hydroxylated monoclinic HfO2(-111), with 2.3 terminal OH and 2.3 bridging OH per nm², surface O atom (bonded to 3 Hf, and to Si of the adsorbate; 1.1 Å below the adsorbate-free surface's top heavy atom) beside the adsorbed product of the step O-H* + Si2Cl6 → O-Si(SiCl3)Cl2* + HCl (SiCl3 = trichlorosilyl), coverage 0.76 per nm²; r²SCAN+rVV10 (remark: the product may have lower forms); min. O-Hf bond distance: 2.29 Å; O-Hf bond length (max): 2.35 Å; distance from surface O to the bonded Si atom of the adsorbate: 1.76 Å